rev-vdW-DF2 gives monoclinic ZrHf4Se10 (space group #12) (remark: doubtful: the gap is so narrow that the bands may be inverted) a hole eff. mass (directional harmonic avg.) of 0.277 m0.

PBE+D3(BJ) gives a sheet of Ge2CO2 (space group I-4m2) (5 layers) (remark: doubtful) a hole eff. mass (directional harmonic avg.) of 0.515 m0.

DFT-PBEsol gives monoclinic MgCaSr2C4O12 (space group #6) a hole eff. mass (directional harmonic avg.) of 2.756 m0.

DFT-PBEsol gives NaLiTaNbO6 (space group C2) a hole eff. mass (directional harmonic avg.) of 1.874 m0.